First-principles data

Within transition-state theory on optB88-vdW//r2SCAN+rVV10 (no better than guessing on published processes), the initial uptake of tetrakis(dimethylamido)hafnium after the inhibitor pyrrole (100 Pa; a full layer wherever it stays) on bare W(110) vs. amorphous Si3N4, NH2 and NH densities 4.3 and 4.3 nm⁻² (gas-phase precursor at a pressure of 10 Pa) (remark: r2SCAN+rVV10 missed its lab check on sticking probabilities; first steps on ideal surfaces, not a film's selectivity; one patch of a glass that a learned potential made; the slab has a lower form; this approach missed its lab check on selectivity; uptake on Si3N4 is rough; uptake on W(110) is rough) is found to have a base-10 logarithm of the uptake rate on W(110) relative to Si3N4 at 150 °C of -12.8, a base-10 logarithm of the uptake rate on W(110) relative to Si3N4 at 250 °C of -10.8 and a base-10 logarithm of the uptake rate on W(110) relative to Si3N4 at 350 °C of -9.1.
Zn_Pt in PtSi(011) (Si-terminated, site depth 1.0 Å) (cell edges b₀ < a₀ < c₀, Zn sits off the site in the optimized structure) was studied in BEEF-vdW on rescaled rev-vdW-DF2 geometries (remark: the same calculation in rev-vdW-DF2 missed its lab check on pure metals), where its E_sub (Zn replacing Pt, solid Zn and Pt as references) equals 1.39 eV and its E_segr from a like site at 4.0 Å depth to this site (negative if exothermic) equals -0.66 eV.